Simulation summary

Crystal, Space group, Functional, Remark, Formation enthalpy [eV per atom]
tetragonal ScIn, "P4/mmm, No. 123", r²SCAN, -, -0.5
monoclinic VRbI₆, "C2/m, No. 12", r²SCAN, doubtful: it relaxed to a cell whose proportions differ from the given one's by over 8%, -0.9
trigonal Be₅CaAs₄, "P-3m1, No. 164", HSE, doubtful: it includes the strain energy of another functional's geometry, -0.4
orthorhombic NiPtGeSi, "Pmm2, No. 25", HSE, -, -0.4